Simulation summary

With r2SCAN+rVV10, we obtain for substitutional Mo on the As site (Mo_As) in monoclinic As2Se3 (4e Wyckoff site, 3 Se neighbours, mean distance 2.43 Å) a dNN(Mo–Se) at q = +2 of 2.29 Å, a Mo off-site displacement, q = +2 of 0.80 Å, a dNN(Mo–Se) at q = +1 of 2.39 Å, a Mo off-site displacement, q = +1 of 0.48 Å, a dNN(Mo–Se) at q = 0 of 2.47 Å and a Mo off-site displacement, q = 0 of 0.50 Å.
With r2SCAN on HSE06 geometries, we obtain for a hafnium–oxygen divacancy (V_Hf–V_O) in baddeleyite-type HfO2 (charge -3, spin 1/2, on the O site with 3 Hf at a mean 2.08 Å, about C1 symmetry, nucleus: Hf with 7 O at 2.05 to 2.25 Å, 3.37 Å from the atom with the most spin) a N↑ − N↓ in the atom's Voronoi cell of 0.010 electrons.